Compound; Symmetry; Theory; Result
Zr2BeAs; P21/m; r²SCAN; "crystal density 6.50 g/cm3; E_hull (compound itself excluded from the hull) -29 meV atom⁻¹; E_coh per atom 5.40 eV/atom; density of states at the Fermi energy 0.46 per eV per atom"
Eu3InO; Pm-3m; r²SCAN+rVV10; "crystal density 7.81 g/cm3; E_hull (compound itself excluded from the hull) -38 meV atom⁻¹; E_coh per atom 4.10 eV/atom; density of states at the Fermi energy 1.80 per eV per atom"
TiV3O6; R3; r²SCAN; "crystal density 4.87 g/cm3; E_hull (compound itself excluded from the hull) -7 meV atom⁻¹; E_coh per atom 6.40 eV/atom"
ordered Mg0.5Zn0.5Ag; Fm-3m; r²SCAN; "crystal density 7.67 g/cm3; E_hull (compound itself excluded from the hull) 1 meV atom⁻¹; E_coh per atom 2.36 eV/atom; density of states at the Fermi energy 0.25 per eV per atom"
In31OsTe16S32; Cm; r²SCAN+rVV10; "crystal density 4.61 g/cm3; E_hull (compound itself excluded from the hull) 75 meV atom⁻¹; E_coh per atom 3.44 eV/atom"
UPt2Ga; Pnma; r²SCAN; "crystal density 15.47 g/cm3; E_hull (compound itself excluded from the hull) 23 meV atom⁻¹; E_coh per atom 5.78 eV/atom; density of states at the Fermi energy 0.70 per eV per atom"
YWB4; Pbam; r²SCAN+rVV10; "crystal density 8.29 g/cm3; E_hull (compound itself excluded from the hull) -44 meV atom⁻¹; E_coh per atom 6.97 eV/atom"
YNbN2; R-3m; r²SCAN; "crystal density 7.10 g/cm3; E_hull (compound itself excluded from the hull) 89 meV atom⁻¹; E_coh per atom 6.59 eV/atom; density of states at the Fermi energy 0.37 per eV per atom"